Simulation summary

## ordered Cd0.8Zn0.2S (R3m)
DFT-HSE06 results
theoretical least direct gap: 2.23 eV
theoretical band gap with spin-orbit coupling: 2.20 eV

## B1 Se1 (P6_3mc)
HSE06+D3 results
theoretical least direct gap: 3.57 eV
theoretical band gap with spin-orbit coupling: 2.45 eV
density: 4.82 g/cm³
energy above competing phases: 12 meV/atom